Computed values

## Ru₃O₈ (P2₁/c)
r2SCAN results
theoretical density: 6.10 g/cm³
energy above the lowest-energy combination of other phases: 49 meV per atom
cohesive energy Ec: 4.72 eV atom⁻¹
DOS at the Fermi level: 0.29 per eV per atom

## Zn₄HfN₄ (P1)
r2SCAN results
theoretical density: 7.76 g/cm³
energy above the lowest-energy combination of other phases: 67 meV per atom
cohesive energy Ec: 3.96 eV atom⁻¹

## Mg₂TaO₄ (Cm), non-spin-polarized
r2SCAN results
theoretical density: 6.18 g/cm³
cohesive energy Ec: 6.15 eV atom⁻¹

## Sc₂SbTe₃ (P4mm)
r2SCAN+rVV10 results
theoretical density: 5.95 g/cm³
energy above the lowest-energy combination of other phases: 234 meV per atom
cohesive energy Ec: 4.09 eV atom⁻¹
DOS at the Fermi level: 0.37 per eV per atom

## Co2NbTe6 (P-3m1)
r2SCAN+rVV10 results
theoretical density: 7.47 g/cm³
energy above the lowest-energy combination of other phases: 17 meV per atom
cohesive energy Ec: 3.82 eV atom⁻¹
DOS at the Fermi level: 0.47 per eV per atom

## CuMgCrTe₃ (P2₁/m)
r2SCAN+rVV10 results
theoretical density: 5.99 g/cm³
energy above the lowest-energy combination of other phases: 53 meV per atom
cohesive energy Ec: 3.39 eV atom⁻¹
DOS at the Fermi level: 0.19 per eV per atom

## Mn₃Fe₉O₁₆ (P2₁/m)
r2SCAN+U results
theoretical density: 4.98 g/cm³
energy above the lowest-energy combination of other phases: 2 meV per atom

## Hf₅MnSn₃ (P6₃/mcm)
r2SCAN results
theoretical density: 11.75 g/cm³
cohesive energy Ec: 5.30 eV atom⁻¹
DOS at the Fermi level: 0.745 per eV per atom

## Ca₂LaGaS₅ (P2₁/m)
r2SCAN results
theoretical density: 3.44 g/cm³
energy above the lowest-energy combination of other phases: 108 meV per atom
cohesive energy Ec: 4.79 eV atom⁻¹

## dithulium trisulfide (P6₃/mcm)
r2SCANh results
theoretical density: 5.35 g/cm³
energy above the lowest-energy combination of other phases: 118 meV per atom
measured: Tm2S3 (Ho2S3 type, P21/m): density = 6.27 g/cm³

## K3NaGe2Si2 (Pnma)
r2SCAN results
theoretical density: 2.25 g/cm³
cohesive energy Ec: 2.78 eV atom⁻¹

## cobalt(III) oxide hydroxide (Pnma)
r2SCAN+rVV10 results
theoretical density: 5.36 g/cm³
energy above the lowest-energy combination of other phases: -35 meV per atom
cohesive energy Ec: 4.56 eV atom⁻¹
measured: CoO(OH) (R-3m): density = 4.6 g/cm³

## SrAu₂S₂ (I4₁/amd)
r2SCAN results
theoretical density: 7.42 g/cm³
energy above the lowest-energy combination of other phases: 2 meV per atom
cohesive energy Ec: 3.96 eV atom⁻¹

## ZnTaN₂ (R-3m)
r2SCAN results
theoretical density: 9.11 g/cm³
energy above the lowest-energy combination of other phases: 97 meV per atom
cohesive energy Ec: 5.55 eV atom⁻¹
DOS at the Fermi level: 0.08 per eV per atom

## TbCrMo₅S₈ (P1)
r2SCAN results
theoretical density: 5.70 g/cm³
energy above the lowest-energy combination of other phases: 46 meV per atom

## YSc₂Ge (P2₁/c)
r2SCAN results
theoretical density: 4.41 g/cm³
energy above the lowest-energy combination of other phases: 38 meV per atom
cohesive energy Ec: 4.61 eV atom⁻¹
DOS at the Fermi level: 0.71 per eV per atom

## SrCo₃O₆ (C2)
r2SCAN+U results
theoretical density: 5.03 g/cm³

## CaY6Co7C7 (P42/mmc)
r2SCAN results
theoretical density: 5.49 g/cm³
energy above the lowest-energy combination of other phases: 35 meV per atom
cohesive energy Ec: 5.69 eV atom⁻¹
DOS at the Fermi level: 0.48 per eV per atom

## Ni2InSb3 (P21/m)
r2SCAN+rVV10 results
theoretical density: 8.00 g/cm³
energy above the lowest-energy combination of other phases: 58 meV per atom
cohesive energy Ec: 3.67 eV atom⁻¹
DOS at the Fermi level: 0.33 per eV per atom

## GaTaO₂ (Cmmm)
r2SCAN results
theoretical density: 7.24 g/cm³
energy above the lowest-energy combination of other phases: 167 meV per atom
cohesive energy Ec: 6.16 eV atom⁻¹
DOS at the Fermi level: 0.18 per eV per atom

## SnCF₈ (P2₁/c)
r2SCAN+rVV10 results
theoretical density: 3.69 g/cm³
energy above the lowest-energy combination of other phases: 11 meV per atom
cohesive energy Ec: 4.17 eV atom⁻¹

## Ta₂VBi (P4/mmm), non-spin-polarized
r2SCAN+rVV10 results
theoretical density: 12.95 g/cm³
cohesive energy Ec: 6.04 eV atom⁻¹
DOS at the Fermi level: 0.975 per eV per atom

## Ga2GeSb (Cm)
r2SCAN+rVV10 results
theoretical density: 5.50 g/cm³
energy above the lowest-energy combination of other phases: 69 meV per atom
cohesive energy Ec: 3.26 eV atom⁻¹
DOS at the Fermi level: 0.20 per eV per atom

## VNi3P3 (C2/m)
r2SCAN+rVV10 results
theoretical density: 6.23 g/cm³
energy above the lowest-energy combination of other phases: 49 meV per atom
cohesive energy Ec: 4.93 eV atom⁻¹
DOS at the Fermi level: 0.32 per eV per atom